First-principles data

Within PBE+D3(BJ), the neutral V_Se defect (site 2 of 4) in Nb3MoS4Se4 (Pm) (24-atom cell, chemical potentials of the pure elements) is found to have a formation energy of 2.82 eV.

A (001)-oriented surface of Sc2InN3 (Immm) (19.2 Å thick film) was studied in DFT-LDA, where its ionization energy equals 4.09 eV.